DFT results

[rSCAN] L10 MnNi (No. 123): magnetization M = 0.00 Bohr magnetons per atom
[HSE12s] Fe5Ni6Si (No. 12): magnetization M = 1.70 Bohr magnetons per atom
[PBEsol] PuS (Pm-3m): magnetization M = 2.90 Bohr magnetons per atom
[PBEsol+SOC] Sr2HfNiO6 (P4/mmm), P4/mmm order with 33% unlike pairs (remark: doubtful): magnetization M = 0.07 Bohr magnetons per atom
[PBEsol] Ag3S8Sc3V (No. 166): magnetization M = 0.07 Bohr magnetons per atom
[r2SCAN] CrPb (No. 4): magnetization M = 0.00 Bohr magnetons per atom
[PBEsol] Co4AuSn5 (P4/mmm): magnetization M = 0.21 Bohr magnetons per atom
[TM] Co2PtNiN (P4/mmm), at 10 GPa: magnetization M = 0.78 Bohr magnetons per atom
[PBEsol] FePd2 (No. 62): magnetization M = 1.25 Bohr magnetons per atom
[EV93] CrO2Zn (No. 65): magnetization M = 0.00 Bohr magnetons per atom
[HSE06] CuHf5Mn4 (No. 123), +2.4% [110] uniaxial strain: magnetization M = 0.20 Bohr magnetons per atom
[PBEsol+SOC] As2Ba2MnO2Zn2 (No. 139), FM: magnetization M = 0.52 Bohr magnetons per atom
[DD-RSH-CAM] alpha-oxygen (O), initially C2/c: magnetization M = 1.00 Bohr magnetons per atom
[HSE06] Mn3Co4Sn2 (P-3m1): magnetization M = 2.11 Bohr magnetons per atom
[TPSS] Fe7Ga (No. 139): magnetization M = 2.08 Bohr magnetons per atom
[r2SCAN] FePd6Sb (No. 123), +3% biaxial strain in (001), no Poisson relaxation: magnetization M = 0.59 Bohr magnetons per atom